DFT results

At the r²SCAN+rVV10 level, a neutral Se vacancy (site 1 of 5) in ZrPt3Se5Te3 [P3m1] (36-atom cell) shows a density of states within about 0.4 eV of the Fermi level of 0.330 states/eV per atom. According to DFT-PBEsol, TiZr2N2 [No. 12] has a density of states within about 0.4 eV of the Fermi level of 0.461 states/eV per atom. At the AM05 level, In substituting for Ge (site 4 of 8) in SnGe8C [Cm] (1 in 24) shows a density of states within about 0.4 eV of the Fermi level of 0.158 states/eV per atom. According to r²SCAN+rVV10, Si substituting for Ge in La4GeAs2 [I-42d] (1 in 4) has a density of states within about 0.4 eV of the Fermi level of 0.789 states/eV per atom. According to DFT-PBEsol, a neutral vacant Fe site (4-fold site) in Fe2Cr3MgO8 [No. 160] (cell size N_atoms = 28) (remark: doubtful: the cells may be in different spin or electronic states, so their differences needn't come from the stated change) has a density of states within about 0.4 eV of the Fermi level of 0.593 states/eV per atom, a spin polarisation near the Fermi level of 10.45 % and a net spin moment of the cell of 17.92 μB. According to SOGGA, a neutral C interstitial in Mg2NiIn8 [P4/mmm] (33-atom cell) has a density of states within about 0.4 eV of the Fermi level of 0.421 states/eV per atom. At the r²SCAN+SOC level, Sn2CaSb [No. 123] shows a density of states within about 0.4 eV of the Fermi level of 0.470 states/eV per atom. According to DFT-PBEsol, Pt at the Ir position in IrMoO6 [No. 128] (1/4 substitution) has a density of states within about 0.4 eV of the Fermi level of 0.415 states/eV per atom. At the DFT-PBEsol level, Sn at the As position in Ni9Fe2As [No. 123] (1/4 substitution) shows a density of states within about 0.4 eV of the Fermi level of 0.864 states/eV per atom, a spin polarisation near the Fermi level of -44.58 %, a net spin moment of the cell of 40.61 μB and a largest spin moment on one atom of 2.922 μB. At the MS2 level, Nb at the Ti position (site 4 of 8) in Al2Ti8C3N3 [No. 156] (x_Nb = 12.5%) shows a density of states within about 0.4 eV of the Fermi level of 0.357 states/eV per atom. According to TM, a neutral Co-on-Al antisite (12-fold site) in HfCoAl5 [P4/mmm] (28-atom cell) has a density of states within about 0.4 eV of the Fermi level of 0.352 states/eV per atom. According to OFR2, pyrochlore manganese pyroantimonate (remark: not the ground state) has a density of states within about 0.4 eV of the Fermi level of 0.156 states/eV per atom, a spin polarisation near the Fermi level of 91.73 % and a largest spin moment on one atom of 4.544 μB. According to DFT-r2SCAN, F substituting for O in BaSrHfNbO6 [F-43m] (1 in 24) has a density of states within about 0.4 eV of the Fermi level of 0.287 states/eV per atom. According to DFT-r2SCAN, Ti6CrMn5 [Cmmm] (remark: doubtful) has a density of states within about 0.4 eV of the Fermi level of 0.925 states/eV per atom, a spin polarisation near the Fermi level of -66.80 % and a largest spin moment on one atom of 2.731 μB. At the DFT-HSE06 level, Cd at the Ti position (site 2 of 2) in titanium trialuminide (TiAl3) [No. 139] (x_Cd = 25%) shows a density of states within about 0.4 eV of the Fermi level of 0.363 states/eV per atom. According to LDA (VWN), Hg substituting for Ga (3-fold site) in SrGa6 [P4/mmm] (1 in 24) has a density of states within about 0.4 eV of the Fermi level of 0.311 states/eV per atom. According to DFT (LDA), SnIr2U2 [No. 127] has a density of states within about 0.4 eV of the Fermi level of 2.261 states/eV per atom, a spin polarisation near the Fermi level of 39.30 % and a largest spin moment on one atom of 0.792 μB. At the DFT-r2SCAN level, Cd substituting for Ga in Sc3Rh4Ga [R-3m] (1 in 4) shows a density of states within about 0.4 eV of the Fermi level of 0.282 states/eV per atom. According to DFT-HSE06, a neutral vacant F site (site 3 of 3) in InPd2F8 [No. 12] (cell size N_atoms = 33) (remark: doubtful: the average over energy may be far from the value at the Fermi level itself, and can even change the other way) has a density of states within about 0.4 eV of the Fermi level of 0.131 states/eV per atom. According to DFT-r2SCAN, Nb substituting for Ta (11-fold site) in TaRuB [Pmma] (1 in 12) (remark: doubtful: the cells may differ in a second way, such as a distortion that only some of them made, so their differences needn't come from the stated change) has a density of states within about 0.4 eV of the Fermi level of 0.459 states/eV per atom. At the DFT-PBEsol level, Cd at the Mg position (12-fold site) in dimagnesium germanide (Mg2Ge) [No. 129] (1/16 substitution) shows a density of states within about 0.4 eV of the Fermi level of 0.271 states/eV per atom. At the HISS level, a neutral vacant Zr site in CuNi2Zr [No. 139] (cell size N_atoms = 32) shows a density of states within about 0.4 eV of the Fermi level of 0.319 states/eV per atom. At the DFT-PBEsol level, a neutral vacant Si site (next to 5 Fe, 2 Ir and 6 Si) in IrFe3Si4 [No. 146] (cell size N_atoms = 32) shows a density of states within about 0.4 eV of the Fermi level of 0.768 states/eV per atom, a spin polarisation near the Fermi level of -0.25 %, a net spin moment of the cell of 4.522 μB and a largest spin moment on one atom of 1.393 μB. According to DFT-PBEsol, Ga at the B position in AlTaB [No. 15] (1/10 substitution) has a density of states within about 0.4 eV of the Fermi level of 0.361 states/eV per atom.